First-principles data

monolayer-H-terminated 4H-SiC(000-1), one H per surface C atom, after adsorbing 1.0 HF per nm², 0.98 nm² cell / r2SCAN+rVV10 (remark: a rebuilt layer, which a real surface needn't reach; on the hexagonally stacked one of this polytype's two terraces) / Q_Bader (mean, before modification) of surface C that ends up bonded to 1 added H: -2.89 e / post-modification mean Bader charge of surface C bound to 1 added H: -2.15 e / mean interatomic distance, prior to modification, along the C–Si back bonds that stay intact, for surface C binding 1 added H: 1.884 Å / avg. C-Si back bond length, modified surface, intact bonds, surface C with 1 added H: 1.866 Å
amorphous Ga-Zn oxide (Ga:Zn = 2:1), Ga atom (with a share of the trapped electrons; neighbours O at 1.88 and 1.90 Å; H at 1.79 Å; nearest metal Zn at 2.32 Å; 1.4 Å from the defect) at an O vacancy holding one H (charge -1; as H on metal; the missing O was bonded to 2 Ga and 1 Zn; nearest metals Ga at 1.4 Å, Zn at 1.8 Å, Ga at 2.2 Å, Ga at 3.1 Å and Ga at 3.2 Å) / LAK on r2SCAN geometries (remark: such values missed their lab check; a learned potential made the glass; metals trap two of the electrons) / ⁷¹Ga quadrupolar coupling constant C_Q: -35.9 MHz / ηQ: 0.70
diamond cubic Si (space group Fd-3m), interstitial Ti, charge 0, spin 1, about C3v symmetry, nucleus: Si with 4 Si at 2.33 to 2.41 Å and 1 Ti at 2.47 Å, 2.47 Å from the atom with the most spin, mean of 3 alike / HSE06 (remark: the ground state is unsure) / net unpaired spin inside the atomic Voronoi polyhedron: 0.038 electrons / PAW-sphere s spin population of the atom: -0.003 electrons / integrated p spin density inside the atomic PAW sphere: -0.009 electrons / integrated d spin density inside the atomic PAW sphere: 0.013 electrons
Au_i in amorphous Ta2N, relaxed from the largest voids, mean over sites / RPBE on r2SCAN geometries (remark: the same calculation in r2SCAN missed its lab check; a learned potential made the glass; other atoms move most in some hops; an estimate, as the glass settled further at some sites; some hops don't start from their lowest state; single hops understate the barrier to diffusion) / solution energy at the saddle point of the lowest-barrier hop, relative to bulk Au: 2.20 eV
amorphous phase of Ta2O5, reaction Ta-O + CH3OH → Ta-OCH3 + H-O of one molecule with one Ta-O bond, at one 1.97 Å bond picked for a low transition state and for a low product, with the attacked Ta bonded to 6 O, and the leaving O to 2 Ta at an angle of 171° to the bond, at the transition state / r2SCAN+rVV10 (remark: a learned potential made the glass; other bonds change too; the attacked bond doesn't fully break) / Bader charge on the attacked Ta atom: 2.93 e / net atomic charge of the leaving O from Bader analysis: -1.26 e / Bader effective charge of the O atom originating from the molecule: -1.22 e / net Bader charge on the transferring H: 0.62 e
O interstitial in 3:1:2 (In:Ga:Zn) amorphous In-Ga-Zn oxide, at a site where it rests at charge 0 as a peroxide ion, with O bonded to Ga at 1.86 Å, In at 2.27 Å, and O bonded to Zn at 2.02 Å, In at 2.32 Å / DD-PBE0 (remark: a learned potential made the glass; not checked against measurements, and a related check on crystals missed; one site in one model) / trap depth Ec − Et (2-/0): 0.93 eV
molybdenum (space group Im-3m), C-F pair, with C interstitial and F substituting off-center for Mo,, 108-site supercell, 2.51 Å apart, sharing no host neighbours, C beside 5 Mo, F beside 5 Mo / r²SCAN (remark: not checked against measurements; may include binding to the vacancy beside F; the interaction reaches far, so further shells and periodic images may matter) / Eb (positive if bound): 1.535 eV
amorphous phase of TiO2, reaction Ti-O + CH3OH → Ti-OCH3 + H-O of one molecule with one Ti-O bond, at one 1.95 Å bond picked as typical, with the attacked Ti bonded to 6 O, and the leaving O to 3 Ti at angles of 107° and 135° to the bond / PBE0-D3(BJ) on r2SCAN+rVV10 geometries (remark: barely checked against measurements; a learned potential made the glass; other bonds change too; probably about 0.2 eV too low, to judge by coupled cluster on molecules; the search is unsure in glasses with a metal; the attacked bond doesn't fully break; a higher saddle may lie on the way) / transition-state energy relative to the gas-phase molecule and pristine glass: 3.89 eV
gaseous NbCl5(py), name: pentachloro(pyridine)niobium / binary-encounter-Bethe (BEB) theory on G0W0 levels//ωB97X-D3(BJ) (remark: not checked against measurements) / maximum total electron ionization cross section σ_max: 35.4 Å² / electron energy E_max at peak ionization cross section: 70 eV
unmodified rhodium (111), ordered monolayer of the carboxylic acid C13H23F3O2 (R-COOH → RCOO* + ½ H2, R = 12,12,12-trifluorododecyl), 3.22 molecules per nm², 1 per cell / rev-vdW-DF2 (remark: this kind of calculation missed its lab check; such changes were mostly too negative) / work function shift relative to the uncoated surface: -0.79 eV
β-Si3N4(10-10) (NH2: 4.5 nm⁻², NH: 4.5 nm⁻²), etch step (*N)2Si(OH)2 + H2O(g) → (*N)Si(OH)3 + *NH (H2O breaking the Si-N back bond, with a neighbouring group of the surface as the proton's relay; once the site has reacted with 1 H2O), 1.32 nm² cell / transition-state theory on HSE06-D3(BJ)//r2SCAN+rVV10 with a ωB97M-V cluster correction (remark: r2SCAN+rVV10 missed its lab check on barriers) / log base 10 of the number of barrier crossings per second per open site from the gas at 25 °C and 1 Torr: -20.9 / log base 10 of the number of barrier crossings per second per open site from the gas at 250 °C and 1 Torr: -10.9 / log base 10 of the number of barrier crossings per second per open site from the gas at 600 °C and 1 Torr: -5.5 / decadic logarithm of the barrier-crossing rate constant in s⁻¹ from the adsorbed state at 25 °C: -20.1 / decadic logarithm of the barrier-crossing rate constant in s⁻¹ from the adsorbed state at 250 °C: -6.2 / decadic logarithm of the barrier-crossing rate constant in s⁻¹ from the adsorbed state at 600 °C: 1.2
amorphous SiO2 slab carrying 4.1 F atoms per nm² of surface, etch step (*O)SiF3 + *Si-F → *O-*Si + SiF4(g) (SiF4 leaving, with a neighbour's F; once the site has reacted with 2 HF), at the Si that starts bonded to F at 1.56, F at 1.57, F at 1.57 and O at 1.60 Å, whose 1.60 Å bond breaks, 1.45 nm² cell / r2SCAN+rVV10 (remark: one patch of a glass that a learned potential made; one site of one small amorphous model; the surface is metastable, as it has a lower form) / change in outward dipole moment per cell from the initial surface to the transition state: -0.13 e Å / shift in the out-of-plane dipole per cell relative to the pre-step surface (positive toward vacuum, after reaction and loss of any volatile product): 0.04 e Å